First-principles data

diffusion of subsurface O toward the Al-terminated θ-CuAl2(001) surface, 9.6 O/nm² adlayer (7 per cell), initial state: weakest-bound atom at its most stable site up to 2.15 Å deep, final state: at its most stable surface site, others adsorbed throughout by BEEF-vdW on rescaled rev-vdW-DF2 geometries (remark: not checked against measurements; the layer reconstructs the surface, and other reconstructions may be lower; a host atom moved far off its site; a whole plane shifted sideways, so it may depend on the slab's size) => overall barrier (without zero-point energy) 0.86 eV
4H-SiC, Co_Si, at the h site of Si, total magnetic moment 4 μ_B for q = -1 and 3 μ_B for q = -2 by DD-r2SCAN + one-dimensional multiphonon theory with HSE06 coupling (remark: the spin is unsure; other routes probably dominate; such values missed their lab check badly, and real capture can be far faster) => direct multiphonon capture cross-section at 300 K (electron capture at charge -1) 1.9e-23 cm²
the gas-phase dissociative ionization e⁻ + ZrF4(thf) → ZrF3(thf) + F⁺ + 2 e⁻, thf: tetrahydrofuran by PBE0-D3(BJ)//ωB97X-D3(BJ) (remark: not checked against measurements) => thermochemical threshold energy at 0 K 24.04 eV
O on As's site with added H near the interface of Al2O3 on As-terminated In0.5Ga0.5As(001), d = 4.4 Å into In0.5Ga0.5As, interface 1: upper As-term. In0.5Ga0.5As(001)/Al2O3 by TASK (remark: one site in one model; a metastable level in HSE06; the same calculation in HSE06 missed its lab check) => transition level above valence band of In0.5Ga0.5As (+1/0) 0.25 eV